LAK on r2SCAN geometries gives an O atom (bonded to 2 In and 1 Ga; 2.36 Å from the defect) at interstitial H (charge +1; as a hydroxyl; nearest metals In at 2.6 Å, In at 2.6 Å, In at 2.6 Å, Ga at 2.7 Å and In at 2.8 Å) in amorphous In-Ga-Zn oxide (In:Ga:Zn = 3:1:1) (remark: such values missed their lab check; a learned potential made the glass; includes a lasting rearrangement of the glass) a ¹⁷O quadrupolar coupling constant C_Q of 3.67 MHz.
r2SCAN with semicore states gives an O atom (bonded to 1 In, 1 Ga and 1 Zn at 1.82 to 2.07 Å) in non-crystalline In–Ga–Zn oxide with [In]:[Ga]:[Zn] = 1:1:4 (no defects, quench #5) (remark: such values missed their lab check; a learned potential made the glass) a ¹⁷O quadrupolar coupling constant C_Q of 4.90 MHz.
HSE06 on r2SCAN geometries predicts that an O atom (bonded to 3 Ga; 2.66 Å from the defect) at an O vacancy holding one H (charge +1; as H on metal; the missing O was bonded to 3 Ga; nearest metals Ga at 1.9 Å, Ga at 2.0 Å, Ga at 2.3 Å, Ga at 3.4 Å and Ga at 3.4 Å) in a-Ga-Zn-O (cation ratio Ga:Zn = 5:1) (remark: such values missed their lab check; a learned potential made the glass) has a ¹⁷O quadrupolar coupling constant C_Q of 5.69 MHz.
HSE06 on r2SCAN geometries gives an O atom (bonded to 2 Ga and 1 Zn; 3.79 Å from the defect) at interstitial H (charge -1; as a hydroxyl; nearest metals Ga at 2.4 Å, Ga at 2.6 Å, Ga at 2.9 Å, Zn at 3.0 Å and Ga at 3.1 Å) in a-Ga-Zn-O (cation ratio Ga:Zn = 2:1) (remark: such values missed their lab check; a learned potential made the glass; metals trap two of the electrons) a ¹⁷O quadrupolar coupling constant C_Q of 5.42 MHz.
LAK on r2SCAN geometries gives an O atom (bonded to 1 In and 2 Ga; 2.92 Å from the defect) at interstitial H (charge -1; as a hydroxyl; nearest metals Ga at 2.4 Å, Ga at 2.6 Å, In at 2.6 Å, Ga at 2.7 Å and In at 3.0 Å) in amorphous In-Ga oxide (In:Ga = 1:2) (remark: such values missed their lab check; a learned potential made the glass; metals trap two of the electrons, and in HSE06 such forms are almost never as stable as charge +1) a ¹⁷O quadrupolar coupling constant C_Q of 4.47 MHz.
LAK on r2SCAN geometries gives an O atom (bonded to 4 In; 2.75 Å from the defect) at interstitial H (charge -1; as H on metal; nearest metals In at 1.9 Å, In at 2.0 Å, In at 2.2 Å, In at 3.0 Å and Zn at 3.3 Å) in a-In-Zn-O (cation ratio In:Zn = 2:1) (remark: such values missed their lab check; a learned potential made the glass; usually not the lowest form at this charge; includes a lasting rearrangement of the glass) a ¹⁷O quadrupolar coupling constant C_Q of 1.75 MHz.
r2SCAN with semicore states gives an O atom (bonded to 3 In at 2.06 to 2.09 Å) in amorphous In-Ga-Zn oxide (In:Ga:Zn = 10:1:1) (defect-free, quenched sample 5) (remark: such values missed their lab check; a learned potential made the glass) a ¹⁷O quadrupolar coupling constant C_Q of 4.82 MHz.
r2SCAN meta-GGA gives an O atom (bonded to 2 In and 2 Zn; 3.51 Å from the defect) at an O vacancy with one H 3.0 Å away (charge -1; as H on metal; the missing O was bonded to 1 In, 1 Ga and 1 Zn; the metals nearest to the vacant site are Zn at 1.6 Å, In at 2.0 Å, Ga at 2.5 Å, Zn at 3.1 Å and Zn at 3.5 Å) in a-InGaZnO₄ cooled at a rate of 270 × 10¹² K/s (remark: such values missed their lab check; a learned potential made the glass; it may ionize in a larger cell; metals trap two of the electrons, and in HSE06 such forms are almost never as stable as charge +1; includes a lasting rearrangement of the glass) a ¹⁷O quadrupolar coupling constant C_Q of 2.93 MHz and a η_Q of 0.58.
LAK on r2SCAN geometries predicts that an O atom (bonded to 4 In; 3.81 Å from the defect) at an O vacancy holding one H (charge +1; as H on metal; the missing O was bonded to 2 In and 1 Ga; nearest metals Ga at 1.9 Å, In at 2.3 Å, In at 2.6 Å, In at 3.2 Å and In at 3.4 Å) in a-In-Ga-O (cation ratio In:Ga = 2:1) (remark: such values missed their lab check; a learned potential made the glass) has a ¹⁷O quadrupolar coupling constant C_Q of -2.79 MHz.
r2SCAN meta-GGA gives an O atom (bonded to 2 Ga and 1 Zn; 3.82 Å from the defect) at interstitial H (charge +1; as a hydroxyl; nearest metals Ga at 2.4 Å, Zn at 2.5 Å, Zn at 2.5 Å, Zn at 2.7 Å and Zn at 2.7 Å) in amorphous Ga-Zn oxide (Ga:Zn = 1:2) (remark: such values missed their lab check; a learned potential made the glass; includes a lasting rearrangement of the glass; the sign means little, as η is near 1) a ¹⁷O quadrupolar coupling constant C_Q of 4.00 MHz and a η_Q of 0.92.
HSE06 on r2SCAN geometries predicts that an O atom (bonded to 1 Ga and 3 Zn; 3.30 Å from the defect) at an O vacancy (charge 0; the missing O was bonded to 1 Ga and 2 Zn; nearest metals Ga at 1.5 Å, Zn at 1.8 Å, Zn at 2.1 Å, Ga at 2.8 Å and Ga at 3.3 Å) in a-Ga-Zn-O (cation ratio Ga:Zn = 1:1) (remark: such values missed their lab check; a learned potential made the glass; the sign means little, as η is near 1) has a ¹⁷O quadrupolar coupling constant C_Q of -2.01 MHz.
LAK on r2SCAN geometries predicts that an O atom (bonded to 3 Ga at 1.83 to 1.96 Å) in non-crystalline In–Ga–Zn oxide with [In]:[Ga]:[Zn] = 1:3:2 (no defects, quench #8) (remark: such values missed their lab check; a learned potential made the glass) has a ¹⁷O quadrupolar coupling constant C_Q of -3.28 MHz.
LAK on r2SCAN geometries predicts that an O atom (bonded to 3 Ga at 1.84 to 1.89 Å) in non-crystalline In–Ga–Zn oxide with [In]:[Ga]:[Zn] = 1:4:1 (no defects, quench #3) (remark: such values missed their lab check; a learned potential made the glass) has a ¹⁷O quadrupolar coupling constant C_Q of 5.35 MHz.
LAK on r2SCAN geometries predicts that an O atom (bonded to 1 In and 3 Zn; 3.24 Å from the defect) at an O vacancy holding one H (charge +1; as H on metal; the missing O was bonded to 1 In and 3 Zn; nearest metals In at 2.0 Å, Zn at 2.1 Å, Zn at 2.3 Å, Zn at 3.1 Å and Zn at 3.2 Å) in a-In-Zn-O (cation ratio In:Zn = 1:5) (remark: such values missed their lab check; a learned potential made the glass) has a ¹⁷O quadrupolar coupling constant C_Q of 2.67 MHz.
r2SCAN meta-GGA predicts that an O atom (bonded to 1 In, 1 Ga and 1 Zn; to 1 In, 1 Ga and 2 Zn without the defect; 1.75 Å from the defect) at interstitial H (charge -1; as a hydroxyl; nearest metals Zn at 2.6 Å, Zn at 2.6 Å, Zn at 2.6 Å, Ga at 2.6 Å and Zn at 2.8 Å) in amorphous In-Ga-Zn oxide (In:Ga:Zn = 1:3:6) (remark: such values missed their lab check; a learned potential made the glass; it may ionize in a larger cell; metals trap two of the electrons, and in HSE06 such forms are almost never as stable as charge +1; includes a lasting rearrangement of the glass; the sign means little, as η is near 1) has a ¹⁷O quadrupolar coupling constant C_Q of -1.76 MHz and a η_Q of 0.91.
r2SCAN with semicore states predicts that an O atom (bonded to 3 Ga at 1.82 to 2.08 Å) in non-crystalline In–Ga–Zn oxide with [In]:[Ga]:[Zn] = 1:2:1 (no defects, quench #6) (remark: such values missed their lab check; a learned potential made the glass) has a ¹⁷O quadrupolar coupling constant C_Q of 5.17 MHz.